formula; space group; case; functional; strain component in the direction normal to (0001) [%]
FeRuBi2O6; R3; biaxially strained by +2% in the (0001) plane; GGA-PBEsol; -3.318